{"formula": "reaction W((CH3)3CN)2* → W((CH3)3CN)* + (CH3)3CN* on Si-terminated tetragonal WSi2(112)", "xc": "rev-vdW-DF2", "remark": "a much lower path may exist", "W-N distance in the transition state (breaking bond) [Å]": 2.97, "magnitude of the transition state's imaginary frequency (rigid slab) [cm-1]": 59, "net Bader charge on the adsorbate in the transition state [e]": -0.75, "zero-point correction to the forward barrier [eV]": -0.05}